Stillinger-Weber (force field) predicts that CdHg5SeS5 (space group Pm) has a shear modulus (Hill average) of 25.46 GPa, a Young's modulus (Hill average) of 67.56 GPa, a highest zone-centre vibration of the computed cell of 351.6 cm⁻¹ and an energy of mixing from CdHg5S6 and CdHg5Se6 in the Pm structure of 0.893 meV/atom. MACE-MPA-0 (machine-learned potential) predicts that MoGeSi (space group I4mm) has a shear modulus (Hill average) of 143.7 GPa, a Young's modulus (Hill average) of 344.2 GPa, an elastic constant C11 of 381.8 GPa, an elastic constant C12 of 116.4 GPa, an elastic constant C13 of 84.61 GPa and an elastic constant C33 of 372.1 GPa. PET-OMAD-S (machine-learned potential) gives ordered CsCl0.2Br0.8 (space group I4/m) a shear modulus (Hill average) of 5.63 GPa, a Young's modulus (Hill average) of 14.75 GPa, an elastic constant C11 of 26.17 GPa, an elastic constant C12 of 8.04 GPa, an elastic constant C13 of 4.57 GPa and an elastic constant C33 of 29.61 GPa. SevenNet-0+D3(BJ) (machine-learned potential) gives In4SiGe3O14 (space group R-3m) a shear modulus (Hill average) of 81.92 GPa, a Young's modulus (Hill average) of 217.9 GPa, a highest zone-centre vibration of the computed cell of 808.6 cm⁻¹, a Poisson's ratio (Hill average) of 0.330, a longitudinal speed of sound in a polycrystal of 6.951 km/s and a transverse speed of sound in a polycrystal of 3.504 km/s.